gaseous Cu(OH)2⁺, triplet, cation of: dihydroxocopper by ωB97X-D3(BJ) => Hirshfeld charge on Cu 0.75 e, charge on each hydroxyl ligand (Hirshfeld) 0.13 e, integrated spin density on the Cu atom (Hirshfeld partitioning) 0.46, spin population of each hydroxido ligand (Hirshfeld) 0.77
gaseous CuCp(N2)⁺, doublet, cation of: (cyclopentadienyl)(dinitrogen)copper by ωB97X-D3(BJ) (remark: a structure keeps a stray imaginary mode) => Hirshfeld charge on Cu 0.54 e, Hirshfeld charge on the Cp ligand 0.32 e, Hirshfeld charge on the dinitrogen ligand 0.15 e, integrated spin density on the Cu atom (Hirshfeld partitioning) 0.19, Cp spin population (Hirshfeld) 0.80, Hirshfeld spin population on the dinitrogen ligand 0.01
gaseous Cu(OiPr)⁺, doublet, cation of: isopropoxocopper by ωB97X-D3(BJ) => Hirshfeld charge on Cu 0.72 e, Hirshfeld charge q(OiPr) 0.28 e, integrated spin density on the Cu atom (Hirshfeld partitioning) 0.07, spin population on the O-i-Pr fragment from Hirshfeld analysis 0.93
gaseous CuF⁻, doublet, anion of: copper monofluoride by ωB97X-D3(BJ) => Hirshfeld charge on Cu -0.44 e, Hirshfeld charge on F -0.56 e, integrated spin density on the Cu atom (Hirshfeld partitioning) 0.95, integrated spin density on the F atom (Hirshfeld partitioning) 0.05